First-principles data

## aqueous reaction Ge(OH)3-OH + HF2⁻ (Ge–O bond scission), associative pathway, 3 additional explicit waters, etchant concentration 1 mol/L
LC-ωPBE-D3(BJ)/SMD//B3LYP-D4 results
remark: this method missed its lab check
Gibbs energy of activation at 25 °C taken as the largest increase from the reactants or any preceding minimum: 34.4 kJ mol⁻¹
log10 k (Eyring, per bond, k in s⁻¹, 25 °C, 1 M etchant): 6.8